Calculated properties

With ωB97X-D3(BJ), we obtain for the gas-phase protolysis RhCp(CO)2 + HCl → RhCl(CO)2 + CpH a reaction entropy at 298 K and 1 bar of 35.4 J/(mol K) and a zero-point contribution to the reaction enthalpy of 7.2 kJ/mol.